Simulation summary

At the PBE0-D3(BJ) level, gaseous PbEt3 shows a central-atom-to-ligand Pb-C distance of 2.282 angstrom, an intrinsic atomic orbital partial charge on the central lead of 0.65 e and a QTAIM atomic charge q(Pb) at the central atom of 0.82 e.